Relaxed structures from a DFT study of the etch step HCl(g) → Cl (on 1 Hf) + H (on 1 O), with the surface's Hf-F and Hf-F formed, and O-Hf and Hf-F parted (HCl splitting its H-Cl bond, starting over Hf and O) on fluorinated monoclinic HfO2(-111), with 18.3 F per nm²

They can include metastable forms and reference structures, such as a clean host or a free molecule. Learned potentials proposed many of the starting structures, and made any amorphous part.

A slab (ClF48HHf36O48), relaxed in r2SCAN+rVV10 with the first 48 atoms held:
134
Lattice="11.8704 0 0 -4.9449 11.0328 0 0 0 27.5" pbc="T T F"
F 9.338 1.95 6.002
F 3.736 5.632 6
F -1.868 9.308 6
F 6.496 1.331 6.55
F 0.893 5.012 6.549
F 7.156 8.689 6.55
F 2.478 2.904 6.79
F 8.741 6.584 6.793
F 3.136 10.257 6.793
F -0.059 2.375 6.91
F 6.208 6.051 6.912
F 0.603 9.726 6.913
F 7.902 3.656 7.112
F 2.297 7.333 7.113
F -3.308 11.009 7.113
F 10.588 0.273 7.436
F 4.982 3.952 7.436
F -0.624 7.63 7.437
O 4.238 0.622 7.831
Hf 9.644 2.478 7.787
O -1.368 4.301 7.831
Hf 4.039 6.155 7.787
O 4.898 7.978 7.832
Hf -1.566 9.832 7.786
Hf 6.326 0.195 8.047
Hf 0.721 3.875 8.045
Hf 6.986 7.552 8.046
Hf 3.796 2.488 8.232
Hf -1.809 6.166 8.234
Hf 4.457 9.844 8.233
F 8.348 0.873 8.5
F 2.743 4.551 8.499
F -2.862 8.229 8.502
Hf 0.484 0.349 8.714
Hf 6.749 4.027 8.713
Hf 1.143 7.705 8.713
F 1.806 2.053 8.871
O 5.873 2.157 8.941
F 8.072 5.729 8.873
O 0.267 5.835 8.941
F 2.467 9.407 8.875
O 6.533 9.512 8.942
O -0.677 2.062 9.205
O 5.588 5.74 9.205
O -0.017 9.419 9.206
O 8.494 3.226 9.455
O 2.889 6.904 9.455
O -2.716 10.583 9.456
O 3.81 2.91 10.174
O -1.791 6.594 10.167
O 4.473 10.265 10.182
O 6.61 0.212 10.501
O 0.998 3.881 10.484
O 7.26 7.558 10.482
O 0.208 0.25 10.819
O 6.481 3.924 10.817
O 0.872 7.609 10.817
Hf 5.484 1.983 11.109
Hf -0.095 5.649 11.087
Hf 6.165 9.328 11.107
O 4.205 0.422 11.262
Hf -0.29 2.314 11.297
O -1.401 4.1 11.257
Hf 5.97 5.987 11.289
O 4.874 7.774 11.278
Hf 0.374 9.677 11.306
O 9.626 1.682 11.539
Hf 8.538 3.475 11.493
O 4.021 5.364 11.511
Hf 2.922 7.146 11.511
O -1.568 9.04 11.548
Hf -2.68 10.824 11.516
Hf 8.36 0.109 11.73
Hf 2.755 3.807 11.732
Hf -2.859 7.484 11.708
O 1.762 1.85 11.979
O 8.028 5.524 11.983
O 2.424 9.206 11.992
O 1.635 5.581 12.34
O -3.958 9.255 12.331
O 7.243 1.903 12.364
O -1.178 6.525 12.629
O 4.451 2.883 12.658
O 5.092 10.202 12.683
O -0.261 2.596 13.338
O 5.983 6.177 13.344
O 0.437 9.994 13.353
O 2.629 0.043 13.612
O 8.862 3.69 13.605
O 3.287 7.382 13.586
O -3.237 7.283 13.839
F 0.163 0.072 13.916
O 2.35 3.626 13.861
F 0.796 7.441 13.915
O 3.046 10.959 13.898
Hf 1.475 1.768 14.065
Hf 7.735 5.437 14.077
Hf 2.148 9.103 14.091
F 6.417 3.695 14.154
F -0.126 4.906 14.315
F 6.2 8.528 14.302
F 5.49 1.33 14.432
Hf 7.628 1.922 14.574
Hf -1.18 6.959 14.567
Hf 5.156 10.623 14.647
Hf 4.376 3.309 14.668
Hf 1.901 5.617 14.734
Hf -3.634 9.253 14.738
O 9.659 1.482 14.856
O 3.956 5.211 14.945
O -1.538 8.847 14.88
Hf 4.85 6.994 15.03
Hf -1.401 3.325 15.06
Hf -0.732 10.698 15.058
F 3.956 9.101 15.306
F 3.18 1.796 15.381
F -2.362 5.468 15.358
F 0.314 2.109 15.683
F 6.621 5.877 15.688
F 1.031 9.532 15.702
F 8.368 3.325 15.907
F 2.634 7.141 15.873
F -2.803 10.678 15.942
F 0.142 6.562 16.007
F 6.632 10.125 15.961
F 7.199 1.018 16.218
F 1.74 4.461 16.228
F 8.179 8.06 16.22
F 5.313 3.136 16.325
F -1.071 3.822 16.845
F 5.113 7.475 16.837
F 4.519 0.143 16.855
H 8.33 0.488 17.419
Cl 4.551 10.969 17.588
